Computed values

formula	space group	method	result
cubic VCr3	#225	r2SCAN meta-GGA	density of states within about 0.4 eV of the Fermi energy 0.578 states/eV per atom; Hill-averaged shear modulus GH 106.0 GPa; Young's modulus E in the Hill approximation 280.6 GPa; ω_max(Γ) of the simulation cell 339.1 cm⁻¹; mixing energy relative to V and Cr in the Im-3m structure -65.05 meV per atom; isotropic Poisson ratio (VRH) 0.323
tetragonal GeMoO4	#109	DFT (PBEsol)	density of states within about 0.4 eV of the Fermi energy 0.335 states/eV per atom; degree of spin polarisation around EF 7.57 %; Hill-averaged shear modulus GH 110.7 GPa; Young's modulus E in the Hill approximation 285.4 GPa; second-order elastic constant C11 437.0 GPa; second-order elastic constant C12 37.52 GPa
trigonal Nb3MoS5Se3	#156	r2SCAN meta-GGA	density of states within about 0.4 eV of the Fermi energy 0.535 states/eV per atom
cubic LiSc3Pd4	#229	DFT (PBEsol)	density of states within about 0.4 eV of the Fermi energy 0.615 states/eV per atom; Hill-averaged shear modulus GH 29.16 GPa; Young's modulus E in the Hill approximation 80.46 GPa; ω_max(Γ) of the simulation cell 339.0 cm⁻¹; alloy formation enthalpy from the Pm-3m parent compounds ScPd and LiPd -11.88 meV per atom; isotropic Poisson ratio (VRH) 0.380
AlB2-type TaB2	#191	rSCAN	density of states within about 0.4 eV of the Fermi energy 0.324 states/eV per atom
tetragonal LaRu2SiGeN	#107	BEEF-vdW	density of states within about 0.4 eV of the Fermi energy 0.482 states/eV per atom
tetragonal Au2AgZn	#123	rev-vdW-DF2	density of states within about 0.4 eV of the Fermi energy 0.281 states/eV per atom
Ba3MgO	Pm-3m	LAK	density of states within about 0.4 eV of the Fermi energy 0.852 states/eV per atom
Si4GeC3	Cm	vdW-DF3-opt2	density of states within about 0.4 eV of the Fermi energy 0.164 states/eV per atom
monoclinic Hf4Al2Si3Ge	#8	vdW-DF-cx	density of states within about 0.4 eV of the Fermi energy 0.404 states/eV per atom
hexagonal WS3	#191	r2SCAN meta-GGA	density of states within about 0.4 eV of the Fermi energy 0.465 states/eV per atom; ω_max(Γ) of the simulation cell 461.9 cm⁻¹
Ir6Zn3ZrAl2	Immm	DFT-LDA	density of states within about 0.4 eV of the Fermi energy 0.248 states/eV per atom